Computed values

Formula, Case, Method, Remark, ¹⁷O quadrupole coupling C_Q (eQV_zz/h) [MHz]
a-InGaZnO4 at a low density of 5.24 g/cm³, "O atom (bonded to 1 In, 1 Ga and 2 Zn; to 1 In, 1 Ga and 1 Zn without the defect; 3.05 Å from the defect) at an O vacancy (charge 0; the missing O was bonded to 1 In and 2 Zn; nearest metals Zn at 1.6 Å, In at 1.8 Å, Zn at 2.1 Å, Zn at 3.8 Å and In at 4.0 Å)", LAK on r2SCAN geometries, such values missed their lab check; a learned potential made the glass, -3.75